first intermediate in the aqueous cleavage of the Ge-Ge bond of Ge(GeH3)(OH)F-GeH3 (a cluster model of germanium) by water, 3 further explicit waters, in pure water, associative path; at this point: adduct | ωB97M-V/SMD//B3LYP-D4 | Ge-Ge Wiberg bond order (bond to the leaving group) 0.93 | intrinsic atomic orbital charge on the central Ge 0.93 e | intrinsic atomic orbital charge on the leaving Ge 0.25 e
α-cristobalite SiO2(101) with 4.9 single silanols per nm², gain peak (mostly the Si-O stretch of O bonded to Hf and Si) in the infrared difference spectrum (after less before, reacting groups only, field normal to the surface, 20 cm-1 line width) of the step O-Hf(NEtMe)(OH)2* + H2O → O-Hf(OH)3* + HNEtMe (earlier: Hf(NEtMe)4 binds at O-H and loses NEtMe as HNEtMe, then H2O replaces the grafted group's NEtMe with OH, releasing HNEtMe (twice)), 1.6 nm² cell | r2SCAN+rVV10 (remark: not checked against measurements; the product may have lower forms) | infrared intensity gained (per cell, as that of one line of the same height) 170 km/mol
a single Pd adatom on bare anatase TiO2(101) | HSE06//r2SCAN+rVV10 (remark: the same calculation in r2SCAN+rVV10 missed its lab check on barriers) | hopping diffusion barrier in the easiest direction 0.020 eV | hopping diffusion barrier in the second easiest direction 0.020 eV
gas-phase dissociative ionization e⁻ + VH(vinyl)3 → V(vinyl)3⁺ (rearranged) + H + 2 e⁻ | B2GP-PLYP-D3(BJ)//ωB97X-D3(BJ) (remark: not checked against measurements) | thermochemical threshold energy at 0 K 8.25 eV